ordered In0.5Ga0.5N [I-42d], at 600 K | r²SCAN | lattice thermal conductivity κ_L in the a direction 27 W/m-K | κ_ph ∥ b 27 W/m-K | lattice thermal conductivity along the c axis 26 W/m-K
SrCo3(P2O7)2 [P2_1/c], at 600 K | r2SCAN+U | lattice component of thermal conductivity (κ_l) 1.8 W/m-K | lattice thermal conductivity κ_l in the absence of isotopic disorder 1.8 W/m-K | lattice thermal conductivity at a grain size of 100 nm 1.6 W/m-K | lattice thermal diffusivity 0.58 mm²/s | constant-volume heat capacity 3.08 MJ/(m³ K) | anharmonic linewidth/frequency (heat-capacity-weighted, %) 4.1
CaMg2WN4 [Pmn2_1], at 300 K | r²SCAN | lattice component of thermal conductivity (κ_l) 17 W/m-K | lattice thermal conductivity κ_l in the absence of isotopic disorder 18 W/m-K | lattice thermal conductivity at a grain size of 100 nm 8.3 W/m-K | lattice thermal diffusivity 8.0 mm²/s | constant-volume heat capacity 2.15 MJ/(m³ K) | anharmonic linewidth/frequency (heat-capacity-weighted, %) 0.98
NdTm3S6 [P2_1/m], at 300 K | r²SCAN | lattice component of thermal conductivity (κ_l) 3.6 W/m-K | lattice thermal conductivity κ_l in the absence of isotopic disorder 3.6 W/m-K | lattice thermal conductivity at a grain size of 100 nm 2.4 W/m-K | lattice thermal diffusivity 2.1 mm²/s | constant-volume heat capacity 1.67 MJ/(m³ K) | anharmonic linewidth/frequency (heat-capacity-weighted, %) 1.7